formula & case & functional & remark & result \\
\hline
interstitial H at the interfaces of SiO$_2$ on both polar surfaces of GaN & 4.8 Å into GaN from interface 2, N face (000-1) of GaN against SiO$_2$, bonded to 1 N at charge +1 and to 3 Ga at charge -1 & DFT-HSE06 & one site in one model & net spin moment (charge state 0) 1 μB; intrinsic atomic orbital (IAO) charge of the H atom (charge state 0) 0.05 e; largest Hirshfeld spin of one atom, on H (charge state 0) 0.35 μB \\
O-site vacancy in a low-density amorphous InGaZnO$_4$ model (4.75 g/cm³) & mean across sites & DD-PBE0 & a learned potential made the glass; may be too deep; leaves out levels buried in the valence band, so may be too shallow & filled Kohn-Sham defect level relative to the conduction band minimum (charge 0) -2.96 eV \\
gaseous PO2(OH) & name: hydroxodioxophosphorus & PBE0-D3(BJ)//ωB97X-D3(BJ) & not checked against measurements & vertical ionization energy 12.27 eV; adiabatic ionization energy 11.82 eV; vertical electron affinity 0.37 eV; adiabatic electron affinity 1.42 eV; anion vertical detachment energy 2.73 eV \\
the gas-phase reaction Si(SiMe3)4 → Si(SiMe3)3 + SiMe3 & - & a collision-limit estimate on PBE0-D3(BJ) & not checked against measurements & log10 of an upper bound on the high-pressure rate constant in s⁻¹ (200 °C) -13.4; log10 of an upper bound on the high-pressure rate constant in s⁻¹ (300 °C) -7.3; log10 of an upper bound on the high-pressure rate constant in s⁻¹ (400 °C) -3.0 \\